Computed values

| compound | space group | method | result |
|---|---|---|---|
| CuSbBO5 | C2/c, no. 15 | DFT (r2SCAN) | electron effective mass along [010] 12 mₑ; conduction-band effective mass along a 13 mₑ; effective mass of electrons along the ab-plane normal 22 mₑ |
| TaK3Po3Se | R3m, no. 160 | r²SCAN+rVV10 | electron effective mass in the ab plane 0.89 mₑ; electron effective mass me* along the c direction 2.3 mₑ |
| Fe3O4 | Cmcm | r²SCAN+U | electron effective mass along [010] 7.2 mₑ; conduction-band effective mass along a 16 mₑ; electron effective mass me* along the c direction 22 mₑ |
| C6H2N3Cl3 | P21, no. 4 | r²SCAN+rVV10 | effective mass of electrons along the ab-plane normal 2.8 mₑ; electron effective mass along [010] 11 mₑ; conduction-band effective mass along a 19 mₑ |
| BiFeSe3O9 | P212121, no. 19 | r²SCAN+U | electron effective mass me* along the c direction 43 mₑ |
| CoFeO5P | Pnma, no. 62 | r²SCAN+U | electron effective mass along [010] 11 mₑ |
| LuCmSe3 | Cmcm | r²SCAN+rVV10 | conduction-band effective mass along a 0.35 mₑ; electron effective mass me* along the c direction 0.76 mₑ; electron effective mass along [010] 0.90 mₑ |
| BaHgPaBr6 (barium mercury protactinium bromide) | P-31c, no. 163 | r²SCAN+rVV10 | electron effective mass in the ab plane 26 mₑ |
| C3S2Cl4 | P21/c, no. 14 | r²SCAN+rVV10 | effective mass of electrons at an angle of 16° to [101] 1.6 mₑ; effective mass of electrons at an angle of 5° to [10−1] 3.5 mₑ; electron effective mass along [010] 16 mₑ |
| Ba7Br2Cl12 | P-6, no. 174 | r²SCAN+rVV10 | electron effective mass in the ab plane 0.70 mₑ; electron effective mass me* along the c direction 0.57 mₑ |
| Ba8As3PBr4 | R-3m, no. 166 | r²SCAN+rVV10 | electron effective mass in the ab plane 0.47 mₑ; electron effective mass me* along the c direction 0.46 mₑ |
| K3NdTb2S6 (potassium neodymium terbium sulfide) | C2/m, no. 12 | r²SCAN+rVV10 | electron effective mass along [010] 0.50 mₑ; conduction-band effective mass along a 0.50 mₑ; effective mass of electrons along the ab-plane normal 0.72 mₑ |
| Rb3Ba2US6 (rubidium barium uranium sulfide) | C2/m, no. 12 | r²SCAN+rVV10 | effective mass of electrons at an angle of 10° to [101] 5.8 mₑ; electron effective mass along [010] 6.2 mₑ; effective mass of electrons at an angle of 12° to [10−1] 6.3 mₑ |
| Na2Ni2CoO6 (sodium nickel cobalt oxide) | C2/m, no. 12 | r²SCAN+U | electron effective mass along [010] 3.0 mₑ; me* (9° from [001]) 4.5 mₑ; electron effective mass m* along a direction tilted 9° from the reciprocal axis a* 16 mₑ |
| Na2ZrSi4O11 | C2/c | DFT (r2SCAN) | effective mass of electrons at an angle of 3° to [101] 0.57 mₑ; electron effective mass along [010] 0.70 mₑ; effective mass of electrons at an angle of 18° to [10−1] 0.73 mₑ |
| FrPd2F5 (francium palladium fluoride) | Imma, no. 74 | DFT (r2SCAN) | electron effective mass me* along the c direction 3.4 mₑ; conduction-band effective mass along a 5.6 mₑ; electron effective mass along [010] 5.7 mₑ |